First-principles data

crystal & space group & system & theory & surface formation energy [J/m²] \\
\hline
K$_2$Zn$_6$O$_7$ & Pnnm, no. 58 & (010) slab & DFT-r2SCAN & 0.77 \\
Zn$_2$Si$_2$As$_3$P & C2, no. 5 & (210) slab & r2SCAN+rVV10 & 1.00 \\